When Cs2SrMgBi2 (P-4m2) is calculated with PBE0, the average volume per atom is 44.3 Å3/atom.

When TaAgAl (Imma) is calculated with HSE06 hybrid DFT, the N(E) within ~0.2 eV of EF is 0.399 states/eV per atom.

When Ru3TiAl2 (P-3m1) is calculated with r2SCAN meta-GGA, the N(E) within ~0.4 eV of EF is 0.596 states/eV per atom, the VRH shear modulus G is 116.3 GPa, the Hill-averaged Young's modulus is 297.9 GPa, the maximum zone-centre vibrational frequency of the computational cell is 347.7 cm-1, the energy of mixing ΔE_mix (reference states: RuAl and RuTi, both in space group Pm-3m) is -51.44 meV atom⁻¹ and the isotropic Poisson ratio (VRH) is 0.281.

When Ni2Ga2Al (P-3m1) is calculated with PET-OMAD-S (machine-learned potential), the average volume per atom is 13.4 Å3/atom.

When PdNiCuGa (I-4m2) is calculated with MACE-MPA-0 (machine-learned potential), the single-crystal elastic constant C44 is 78.42 GPa, the isotropic Poisson ratio (VRH) is 0.358, the longitudinal sound speed in the polycrystalline material is 4.822 km/s, the S-wave velocity of the polycrystalline material is 2.270 km/s and the ΘD (elastic) is 323.2 K.

We ran LAK on WPtCu (P4/nmm) (remark: doubtful: it includes the strain energy of another functional's geometry) and found that its heat of formation is -0.12 eV atom⁻¹.

We ran PET-OMat-S (machine-learned potential) on YPd2Ge2 (I4/mmm) (+1% uniaxial strain along [100]) and found that its lowest q = 0 optical phonon frequency ν_opt (minus sign if imaginary) is 75.98 cm-1.

We ran HSE06 hybrid DFT on Au2LiZn4 (R-3m) and found that its N(E) within ~0.2 eV of EF is 0.261 states/eV per atom.

When ZrIn2Ga (I4/mmm) is calculated with PET-MAD-S 1.6 (machine-learned potential), the single-crystal elastic constant C44 is 53.97 GPa, the isotropic Poisson ratio (VRH) is 0.239, the longitudinal sound speed in the polycrystalline material is 4.359 km/s, the S-wave velocity of the polycrystalline material is 2.551 km/s and the ΘD (elastic) is 308.0 K.

When Ti4HfC4 (I4/m) is calculated with r2SCAN meta-GGA, the lattice parameter a is 7.026 Å, the c lattice constant is 4.303 Å, the theoretical density is 6.535 g/cm^3 and the average nearest-neighbor distance is 2.101 Å.

We ran HSE06 hybrid DFT on Cd5OSe4 (I-4m2) (remark: without LO-TO splitting) and found that its highest optical phonon frequency at Γ is 323 cm-1.

When Ag2PbS3 (Cmc21) is calculated with r2SCAN meta-GGA (remark: without LO-TO splitting), the highest optical phonon frequency at Γ is 302 cm-1.